Calculated properties

[MS-B86bl] Ca2MgPt4Si3 (P-4m2), neutral Si vacancy (5-fold site), 30-atom cell, from the pure elements: formation energy = 2.10 eV
[HSE06] Pb2HfZrO6 (R-3): calculated electronic band gap = 3.83 eV
[PET-OMat-S (machine-learned potential)] (110) Ir2ZnAl surface (Fm-3m), 6.3 Å thick: surface formation energy = 1.93 J/m^2
[HSE06] Zn5Se4Te (Cm), gallium at the zinc position (next to 3 Se and 1 Te), site fraction 1/15: substitution energy E_sub = 1.71 eV